rVV10 gives Sc substituting for Hf (site 3 of 4) in Hf4SSe3Te4 (space group Pm) (1 in 8) a substitution energy E_sub of -0.52 eV.
WC predicts that In substituting for Nb in NbTe4 (space group C2/c) (1 in 6) (remark: doubtful: it includes the strain energy of another functional's geometry) has a substitution energy E_sub of 2.28 eV.
mBEEF predicts that Bi substituting for Sn (next to 2 S and 4 Te) in TiSn3S4Te4 (space group C2) (1 in 6) (remark: doubtful: it includes the strain energy of another functional's geometry) has a substitution energy E_sub of 0.15 eV.
MS0 gives Lu_La in LaPtAuAl5 (space group #44) (1/4 substitution) (remark: doubtful: it includes the strain energy of another functional's geometry) a substitution energy E_sub of 1.01 eV.
HSE06 gives O_N in ScZrN (space group #156) (1/9 substitution) a substitution energy E_sub of -1.75 eV.
BEEF-vdW gives Ti_Zr in Sc3ZrSn2N2 (space group #156) (1/4 substitution) (remark: doubtful: it includes the strain energy of another functional's geometry) a substitution energy E_sub of 0.37 eV.
BEEF-vdW gives Fe_Mn in TiMnAl2 (space group #123) (1/8 substitution) (remark: doubtful: it includes the strain energy of another functional's geometry) a substitution energy E_sub of 0.06 eV.
PBEsol predicts that Pb_Nb (5-fold site) in BaNb4O6 (space group #123) (1/16 substitution) has a substitution energy E_sub of 5.14 eV.
optB86b-vdW predicts that Ga substituting for In in chalcopyrite AgInSe2 (space group I-42d) (1 in 10) (remark: doubtful: it includes the strain energy of another functional's geometry) has a substitution energy E_sub of -0.15 eV.
rev-vdW-DF2 predicts that W_Ta in TaNb2Ru5 (space group #55) (1/4 substitution) (remark: doubtful: it includes the strain energy of another functional's geometry) has a substitution energy E_sub of 0.96 eV.
PET-OMat-S (machine-learned potential) gives Sb_S (site 4 of 4) in V2TaMoS8 (space group #187) (1/24 substitution) (remark: doubtful: it includes the strain energy of another functional's geometry) a substitution energy E_sub of 2.13 eV.
r2SCAN+rVV10 predicts that O_N (next to 4 Hf and 2 Zr) in ordered Hf1.5Zr0.5N (space group #12) (1/12 substitution) has a substitution energy E_sub of -1.59 eV.
LDA predicts that Br_Te in 1T-silicon ditelluride (space group #164) (1/18 substitution) (remark: doubtful: it includes the strain energy of another functional's geometry) has a substitution energy E_sub of -1.48 eV.
r2SCAN gives Ru_Nb in A15 Nb3Si (space group #223) (1/24 substitution) a substitution energy E_sub of -0.84 eV.
AM05 predicts that Ge_Al in Ta3Ru4Al (space group #123) (1/4 substitution) (remark: doubtful: it includes the strain energy of another functional's geometry) has a substitution energy E_sub of 1.01 eV.
PBEsol gives Cd_Ge in hexagonal germanium dioxide (1/9 substitution) a substitution energy E_sub of 6.54 eV.